Simulation summary

According to DFT (r2SCAN), FeNi4Pt4 in I4/mmm has a density of electronic states g(E) within roughly 0.4 eV on either side of the Fermi level of 0.713 states/eV per atom, a spin polarization ratio near the Fermi energy of -46.69 % and a largest single-site spin moment (m_max) of 3.287 μ_B.
According to SCAN+rVV10, a neutral Sb monovacancy (4-fold site) in tetragonal calcium palladium zinc antimonide (Ca2Pd4ZnSb3) in P-4m2, No. 115 (30-atom cell) has a density of electronic states g(E) within roughly 0.4 eV on either side of the Fermi level of 0.489 states/eV per atom.
According to rev-vdW-DF2, As incorporated on the S sublattice (site 3 of 3) in monoclinic MoS3Se7Ta4 in Cm, No. 8 (1 in 9) has a density of electronic states g(E) within roughly 0.4 eV on either side of the Fermi level of 0.550 states/eV per atom.
At the BLYP level, hexagonal vanadium germanide (VGe2) in P6222, No. 180 shows a density of electronic states g(E) within roughly 0.4 eV on either side of the Fermi level of 0.536 states/eV per atom.
At the optPBE-vdW level, Nb incorporated on the Cu sublattice in L12-ordered Au3Cu (1 in 8) shows a density of electronic states g(E) within roughly 0.4 eV on either side of the Fermi level of 0.441 states/eV per atom.
According to r2SCAN+SOC, orthorhombic ruthenium boride (RuB2) in Pmmn, No. 59 has a density of electronic states g(E) within roughly 0.4 eV on either side of the Fermi level of 0.228 states/eV per atom.
At the DFT (PBEsol) level, Cu incorporated on the Ir sublattice (site 2 of 5) in trigonal Ru9Ir5 intermetallic in P3m1, No. 156 (6.67% Cu) shows a density of electronic states g(E) within roughly 0.4 eV on either side of the Fermi level of 0.888 states/eV per atom.
At the hybrid DFT (HSE06) level, Sn6Ge3Si in Cm shows a density of electronic states g(E) within roughly 0.4 eV on either side of the Fermi level of 0.068 states/eV per atom.
At the DFT (PBEsol) level, rhombohedral molybdenum cobalt silicide (MoCo3Si4) in R3, No. 146 shows a density of electronic states g(E) within roughly 0.4 eV on either side of the Fermi level of 0.749 states/eV per atom.
According to mBEEF, a neutral Rh monovacancy in cubic Ir7Rh intermetallic in Fm-3m, No. 225 (32-atom cell) has a density of electronic states g(E) within roughly 0.4 eV on either side of the Fermi level of 1.014 states/eV per atom.
At the hybrid DFT (HSE06) level, Ba2Pd4ZnAs3 in P-4m2 shows a density of electronic states g(E) within roughly 0.4 eV on either side of the Fermi level of 0.378 states/eV per atom.
According to DFT (LDA), Cl incorporated on the P sublattice in tetragonal strontium scandium phosphide (SrScP) in P4/nmm, No. 129 (1 in 8) has a density of electronic states g(E) within roughly 0.4 eV on either side of the Fermi level of 0.946 states/eV per atom.
According to revTPSS, monoclinic As5Hf2PY4 in Cm, No. 8 has a density of electronic states g(E) within roughly 0.4 eV on either side of the Fermi level of 0.281 states/eV per atom.
According to DFT (PBEsol), Rb incorporated on the Ba sublattice (next to 2 Ag and 10 Ga) in orthorhombic Ba2AgGa3 intermetallic in Fmmm, No. 69 (1 in 8) has a density of electronic states g(E) within roughly 0.4 eV on either side of the Fermi level of 0.732 states/eV per atom.
According to vdW-DF2, K2NiF4-type O4Sr2V has a density of electronic states g(E) within roughly 0.4 eV on either side of the Fermi level of 0.301 states/eV per atom, a spin polarization ratio near the Fermi energy of 74.06 % and a largest single-site spin moment (m_max) of 0.775 μ_B.
At the DFT (r2SCAN) level, tetragonal Ta5W3 intermetallic in P4/mmm, No. 123 shows a density of electronic states g(E) within roughly 0.4 eV on either side of the Fermi level of 0.880 states/eV per atom.
At the hybrid DFT (HSE06) level, a neutral Sr monovacancy (next to 3 Ba and 5 Sr) in trigonal Ba2Sr7 intermetallic in P-3m1, No. 164 (36-atom cell) shows a density of electronic states g(E) within roughly 0.4 eV on either side of the Fermi level of 1.297 states/eV per atom.
According to hybrid DFT (HSE06), neutral interstitial In in rhombohedral Mg6In8Ga intermetallic in R-3, No. 148 (30-atom cell) has a density of electronic states g(E) within roughly 0.4 eV on either side of the Fermi level of 0.351 states/eV per atom.
At the DFT (PBEsol) level, tetragonal hafnium titanium germanide (HfTi2Ge2) in P4/mbm, No. 127 shows a density of electronic states g(E) within roughly 0.4 eV on either side of the Fermi level of 0.725 states/eV per atom.
According to r2SCAN-L, Ir incorporated on the Hf sublattice in hexagonal hafnium sulfide (Hf2S) in P63/mmc, No. 194 (1 in 16) has a density of electronic states g(E) within roughly 0.4 eV on either side of the Fermi level of 0.433 states/eV per atom.
According to HISS, tetragonal AuAg2Sn intermetallic in I-4m2, No. 119 has a density of electronic states g(E) within roughly 0.4 eV on either side of the Fermi level of 0.195 states/eV per atom.
At the optB88-vdW level, Nb incorporated on the Ta sublattice in triclinic tantalum vanadium carbide (Ta2V2C3) in P-1, No. 2 (1 in 10) shows a density of electronic states g(E) within roughly 0.4 eV on either side of the Fermi level of 0.499 states/eV per atom.
According to hybrid DFT (HSE06), O incorporated on the B sublattice in cubic cobalt aluminum boride (Co20Al3B6) in Fm-3m, No. 225 (1 in 6) has a density of electronic states g(E) within roughly 0.4 eV on either side of the Fermi level of 0.254 states/eV per atom, a spin polarization ratio near the Fermi energy of -21.24 %, a net magnetic moment of the simulation cell (spin only) of 30.41 μ_B and a largest single-site spin moment (m_max) of 1.948 μ_B.
At the DFT (LDA) level, rhombohedral palladium selenide (Pd2Se3) in R-3c, No. 167 shows a density of electronic states g(E) within roughly 0.4 eV on either side of the Fermi level of 0.499 states/eV per atom.